DFT results

PdV2O6 (space group P-1), temperature: 300 / r2SCAN+U / lattice thermal conductivity along c at 300 K by the Boltzmann equation in r2SCAN+U 7.34 W/(m K)
iron orthogermanate (space group Fd-3m) / r2SCAN+U (remark: without scattering by spins) / lattice thermal conductivity along c at 300 K by the Boltzmann equation in r2SCAN+U 12.72 W/(m K)